DFT results

formula & symmetry & theory & bulk modulus [GPa] & experimental value \\
\hline
Li4Ni3Ti3Sb2O16 & Cm & r2SCAN+U & 147 & - \\
Ba12Pt5Ag & C2/m & r2SCAN+rVV10 & 15 & - \\
niobium vanadium carbide Nb$_{2}$VC$_{2}$ & C2/c & r2SCAN & 227 & - \\
B3 beryllium selenide & - & r2SCAN+rVV10 & 81 & bulk modulus 92 GPa (zincblende) \\
Mg-Ni-Rh compound Mg$_{3}$NiRh$_{2}$ & Cmmm & PBEsol & 118 & - \\
copper indium gallium oxide Cu$_{2}$InGaO$_{4}$ & P$\bar{3}$m1 & r2SCAN & 152 & - \\
magnesium nickel silicide MgNi$_{3}$Si$_{2}$ & P6$_{3}$/mmc & r2SCAN & 136 & - \\
Ta$_{4}$GeB & P4/mcc & r2SCAN & 232 & - \\
calcium tantalum oxide CaTa$_{4}$O$_{11}$ & P6$_{3}$22 & r2SCAN & 189 & - \\
ZnAl$_{4}$As$_{4}$Se & R3m & r2SCAN+rVV10 & 75 & - \\
Zr-Tc-Au compound Zr$_{6}$Tc$_{5}$Au & Immm & r2SCAN & 175 & - \\
huntite-type gadolinium chromium borate & - & r2SCAN & 193 & - \\
yttrium hafnium oxide Y$_{2}$HfO$_{5}$ & Cmcm & r2SCAN+rVV10 & 156 & - \\
As16S17 & P1 & r2SCAN+rVV10 & 11 & - \\
MgHgZn2Se4 & I-4 & r2SCAN & 57 & - \\
pyrite-type ruthenium diselenide & - & r2SCAN & 149 & - \\
chalcopyrite CdSnSb$_{2}$ & - & r2SCAN & 43 & - \\
titanium niobium carbide TiNb$_{3}$C$_{4}$ & Cmmm & r2SCAN & 300 & - \\
Na-Pt-Al compound Na$_{2}$Pt$_{3}$Al$_{9}$ & Cmcm & r2SCAN & 105 & - \\
La10Bi8O27 & P1 & r2SCAN & 62 & - \\
gold tin arsenide AuSn$_{5}$As$_{4}$ & I4/mmm & r2SCAN+rVV10 & 75 & - \\
magnesium hafnium nitride MgHf$_{3}$N$_{4}$ & I4/mmm & r2SCAN & 255 & - \\
lithium tin telluride LiSn$_{2}$Te$_{3}$ & Immm & r2SCAN+rVV10 & 41 & - \\
zirconium tin oxide ZrSnO$_{3}$ & R3m & r2SCAN & 118 & - \\
silver aluminum sulfide & P3m1 & r2SCAN+rVV10 & 88 & - \\
AcPt3 & Pm-3m & r2SCAN & 140 & - \\
Sr3Al2As4 & C2/c & r2SCAN+rVV10 & 51 & - \\
Y-Hg compound YHg & Pm$\bar{3}$m & r2SCAN & 74 & - \\
hafnium molybdenum silicide HfMoSi & Pnma & r2SCAN & 197 & - \\
silver indium sulfide AgIn$_{5}$S$_{8}$ & R$\bar{3}$m & r2SCAN+rVV10 & 78 & - \\
Ti2Sn3O10 & Cmm2 & r2SCAN & 218 & - \\
SmPd2Ga & Pnma, orthorhombic & r2SCAN & 114 & - \\